Computed values

- Al8In (I4/mmm), neutral antisite indium on the aluminum sublattice (next to 10 Al and 2 In), 27-atom supercell, Al-rich conditions: HSE06 (remark: doubtful: it includes the strain energy of another functional's geometry) formation energy E_f -0.03 eV
- RuB2 (Pmmn), (100) surface, 18.5 Å film: r2SCAN density of states N(E) averaged over approximately E_F ± 0.2 eV 0.226 states/eV per atom
- HfIr3B4 (P63/m), neutral B-on-Ir antisite, 32-atom cell: r²SCAN+D3(BJ) density of states N(E) averaged over approximately E_F ± 0.4 eV 0.217 states/eV per atom
- Al4CoIr5 (P4/mmm): PBEsol incompressibility 253 GPa
- Cu5Rh2(001) surface (C2/c), d_slab = 10.0 Å: r2SCAN work function φ 4.40 eV
- Pt3TeS2Se3 (P3m1), neutral vacant selenium site (site 1 of 3), 36-atom simulation cell, with respect to the elemental phases: optB88-vdW (remark: doubtful: it includes the strain energy of another functional's geometry) formation energy E_f 1.33 eV
- Mg6PtAg2 (P-3m1), (10-10) surface, 8.1 Å film: MS-PBEl (remark: doubtful: it includes the strain energy of another functional's geometry) surface energy γ 0.89 J/m²
- Pd2HfSi2(100) surface (I4/mmm), d_slab = 7.8 Å: sX-LDA work function φ 4.82 eV